DFT results

We ran RPBE on C on N's site in theta-TaN (P-6m2) (remark: not checked against measurements) and found that its Ω_rel is 1.5 Å³, its slope of the defect formation energy versus biaxial strain in the (001) plane (tensile positive) is -63 meV/% and its ∂E_form/∂ε for [100] uniaxial loading with free lateral relaxation, tensile strain positive is -22 meV/%. We ran optB88-vdW//r2SCAN+rVV10 on Si2H6 adsorbed on dried amorphous SiO2, with strained, exposed Si and 1.4 free OH per nm² (1.45 nm² cell) (remark: not checked against measurements; a lower, reacted state exists; one patch of a glass that a learned potential made; the slab has a lower form) and found that its non-dissociative adsorption energy (negative if bound) is -0.68 eV. We ran RPBE//rev-vdW-DF2 on SiCl3N(CH3)2* → N(CH3)2* + SiCl3* on TiSi(210) (Si-term., b < c < a) (remark: only an estimate, as no saddle converged; the reactant is unbound in this method, so this means little) and found that its energy barrier for the surface reaction from the adsorbed initial state is 1.22 eV. We ran r2SCAN-D4//ωB97X-D3(BJ) on the gas-phase dissociation BuPO3H2 → CH3CH2CH2CH2P(O)OH + OH (parent molecule: butylphosphonic acid) (remark: not checked against measurements) and found that its D_0 is 4.85 eV.